Computed values

Au2Cu6Zn3 (P-1) was studied in r2SCAN, where its product of resistivity and electron mean free path along the least favourable axis equals 11.9 ×10⁻¹⁶ Ω m². Within r2SCAN, CoCuLa8Rh2 (P2/m) is found to have a density of states at the Fermi energy of 0.92 per eV per atom. EuYF5 (C2/c) was studied in r2SCAN, where its V/N equals 13.6 A^3/atom. Within r2SCAN, In4Sr (I4/mmm) is found to have an interband ε_2 at 3 eV of 15 and an interband ε_2 at 5 eV of 3.2. Ag2Au4Zn5 (C2/m) was studied in r2SCAN, where its optical absorption per unit volume of a small spherical particle in water between 400 and 700 nm equals 15 μm²/μm³ and its optical absorption per unit volume of a small spherical particle in water between 700 and 1350 nm equals 1.6 μm²/μm³. Within r2SCAN+rVV10, BaMg2Sb2 (I4/mmm) is found to have a bulk modulus K of 38 GPa. Within r2SCAN, Nb3S6TeTl2 (P-62m) is found to have an electronic density of states N(E_F) with SO coupling of 0.43 per eV per atom. Within r2SCAN, Sc3Ni2Ga9 (Immm) is found to have a zz component of the Ni electric-field-gradient tensor in its principal axis system of 0.31 ×10²¹ V/m², a Ni quadrupolar asymmetry parameter η_Q of 0.30, a magnitude of e²qQ/h at the Ni site of 1.22 MHz and a highest Ni NQR frequency of 0.619 MHz. Within r2SCAN, MgCd2As2 (P-3m1) is found to have an electron effective mass of 0.17 m_0. Within r2SCAN, BaPoO3 (P21/m) is found to have a mean Bader basin volume V_Bader of Ba of 25.0 Å^3, a mean Bader basin volume V_Bader of Po of 19.8 Å^3 and a mean Bader basin volume V_Bader of O of 17.2 Å^3. Within r2SCAN+rVV10, Cl6KRuTl2 (Pmmn) is found to have a hull distance of 52 meV atom⁻¹, a cohesive energy (E_coh) of 3.28 eV/atom, a calculated density of 4.29 g cm⁻³ and an energy of formation including the spin-orbit interaction of -1.222 eV/atom. Al2Br8Pt (C2/m) was studied in HSE06, where its calculated band gap equals 3.26 eV. MnNb(PO4)2 (P21/m) was studied in r2SCAN+U, where its magnitude of e²qQ/h at the Nb site equals 98.2 MHz and its highest Nb NQR frequency equals 16.3 MHz. HfNi2ScSn2 (P3m1) was studied in r2SCAN, where its formation enthalpy equals -0.59 eV/atom. MnRh5Se8 (F-43m) was studied in r2SCAN, where its local magnetic moment on Mn equals 3.97 μ_B. Within HSE06, AcCa2O6Sb (Pc) is found to have a calculated minimum direct band gap of 5.73 eV, a bandgap calculated with spin–orbit coupling (SOC) of 5.47 eV and a calculated lowest direct bandgap including spin-orbit interaction of 5.69 eV. Within r2SCAN, Au6Ba2GaSi2 (R-3m) is found to have an intraband plasma frequency of 3.18 eV, a root mean square (RMS) electron velocity on the Fermi surface of 5.33 ×10⁵ m/s, a product of electrical resistivity ρ and carrier mean free path λ of 28.7 ×10⁻¹⁶ Ω m², a lowest Drude plasma frequency of 2.99 eV, a ħω_p (max) of 3.27 eV and a ρλ along the most favorable axis of 26.8 ×10⁻¹⁶ Ω m². Within r2SCAN+rVV10 shifted to the HSE06 gap, C8H14O12Zn (P-1) is found to have a threshold energy for direct absorption of 1 per micrometer of 4.74 eV, a calculated E_onset − E_g of 0.35 eV, a threshold energy for direct absorption of 10 per micrometer of 5.16 eV, an α_dir(589 nm) of 0.00 per μm and a photovoltaic efficiency limit of a 0.5 μm film from direct optical transitions of 0.0 %. Ni9PdPt2 (P4/mmm) was studied in r2SCAN, where its abs(m_spin) on Ni (SOC) equals 0.91 μ_B, its abs(m_spin) on Pd (SOC) equals 0.30 μ_B, its abs(m_spin) on Pt (SOC) equals 0.37 μ_B and its net spin moment μ_S from a spin-orbit calculation equals 8.58 μB per formula unit. Within r2SCAN with spin–orbit coupling, CrCsF3 (I4/mcm) is found to have an anisotropy constant K of -0.40 MJ/m³ and a magnetocrystalline energy of -0.21 meV per magnetic atom. Within r2SCAN, Ni3PdSi4 (Pmm2) is found to have a V/N of 12.1 A^3/atom. Al2GePtSr (I4mm) was studied in r2SCAN, where its interband ε_2 at 0.5 eV equals 17, its interband ε_2 at 0.75 eV equals 15, its interband ε_2 at 1 eV equals 12, its interband ε_2 at 1.25 eV equals 14, its interband ε_2 at 1.5 eV equals 14 and its interband ε_2 at 2 eV equals 20. V2Ru5Ge (Pbam) was studied in r2SCAN, where its zz component of the V electric-field-gradient tensor in its principal axis system equals -2.17 ×10²¹ V/m², its V quadrupolar asymmetry parameter η_Q equals 0.84, its magnitude of e²qQ/h at the V site equals 2.72 MHz, its highest V NQR frequency equals 0.539 MHz, its zz component of the Ge electric-field-gradient tensor in its principal axis system equals 5.58 ×10²¹ V/m² and its Ge quadrupolar asymmetry parameter η_Q equals 0.08. Within r2SCAN, La2B4O9 (P-1) is found to have a mean Bader basin volume V_Bader of La of 17.6 Å^3, a mean Bader basin volume V_Bader of B of 1.2 Å^3 and a mean Bader basin volume V_Bader of O of 12.8 Å^3.